Crystal	Symmetry	Method	Shear modulus [GPa]	Elastic modulus (E) [GPa]
zinc-blende magnesium selenide	F$\bar{4}$3m	r2SCAN+rVV10	17	46
Be$_{7}$C$_{2}$N$_{2}$	R3m	DFT (r2SCAN)	133	328
rhombohedral nickel monosulfide	-	DFT (r2SCAN)	64	151
antimony(V) oxide (Sb$_{2}$O$_{5}$)	C2/c	DFT (r2SCAN)	89	224
O$_{4}$WY	P2$_{1}$/m	r2SCAN+U	46	123
GaO$_{2}$Sn	R$\bar{3}$m	DFT (r2SCAN)	62	163
As$_{2}$Cu$_{2}$Mg	P$\bar{3}$m1	r2SCAN+rVV10	26	71
LaCuO3	Fd-3m	r2SCAN+U	42	114
MnNTi	P4/mmm	DFT-PBEsol	169	417
Cu$_{2}$Mn	I4/mmm	DFT (r2SCAN)	42	115
FeF3	Fd-3m	r2SCAN+U	38	95
Al$_{5}$C$_{6}$CrTa$_{12}$	P$\bar{6}$2m	DFT-PBEsol	123	308
GaIr$_{4}$Mn$_{3}$	P$\bar{6}$m2	DFT (r2SCAN)	110	281
Co$_{2}$Si$_{3}$	P$\bar{3}$m1	DFT (r2SCAN)	106	273
La2NiRuO6	P21/c	DFT (r2SCAN)	53	143
AlBe$_{2}$LiO$_{4}$	P3m1	DFT (r2SCAN)	112	279